Formula & Symmetry & Functional & Result \\
\hline
TiCoSi & F-43m & GGA-PBEsol & c44 45.48 GPa; VRH Poisson's ratio 0.363; longitudinal sound velocity vl (polycrystalline) 6.765 km/s; transverse wave speed cT in a polycrystalline solid 3.139 km/s; θD from elastic constants 436.5 K \\
Zr-Co-Al compound ZrCo3Al2 & #123 & MACE-MPA-0 (machine-learned potential) & c44 78.07 GPa; VRH Poisson's ratio 0.297; longitudinal sound velocity vl (polycrystalline) 6.276 km/s; transverse wave speed cT in a polycrystalline solid 3.370 km/s; θD from elastic constants 474.8 K \\
Pd-Ni-In compound Pd9NiIn2 & #123 & PET-OMat-S (machine-learned potential) & c44 66.13 GPa; VRH Poisson's ratio 0.378; longitudinal sound velocity vl (polycrystalline) 4.269 km/s; transverse wave speed cT in a polycrystalline solid 1.890 km/s; θD from elastic constants 253.5 K \\
InAl6As3Sb4 & #160 & MACE-MPA-0 (machine-learned potential) & c44 21.44 GPa; VRH Poisson's ratio 0.308; Vickers hardness HV from an empirical formula 3.623 GPa; longitudinal sound velocity vl (polycrystalline) 4.523 km/s; transverse wave speed cT in a polycrystalline solid 2.382 km/s; θD from elastic constants 262.0 K \\
Mn2CSb & #194 & GGA-PBEsol & c44 -3.80 GPa; maximum site-projected spin moment 1.935 μ_B \\
Hf-Pt-Co-Al compound Hf3Pt2CoAl3 & #189 & SevenNet-l3i5 (machine-learned potential) & c44 32.29 GPa; VRH Poisson's ratio 0.441; longitudinal sound velocity vl (polycrystalline) 3.912 km/s; transverse wave speed cT in a polycrystalline solid 1.270 km/s; θD from elastic constants 167.0 K \\
barium lead gold arsenide (BaPbAu2As2) & #164 & PET-OMat-S (machine-learned potential) & c44 24.73 GPa; VRH Poisson's ratio 0.302; longitudinal sound velocity vl (polycrystalline) 3.109 km/s; transverse wave speed cT in a polycrystalline solid 1.657 km/s; θD from elastic constants 185.4 K \\
Sc-Ti-Ru compound ScTiRu & #189 & PET-OMat-S (machine-learned potential) & c44 38.68 GPa; VRH Poisson's ratio 0.385; longitudinal sound velocity vl (polycrystalline) 5.184 km/s; transverse wave speed cT in a polycrystalline solid 2.246 km/s; θD from elastic constants 288.2 K \\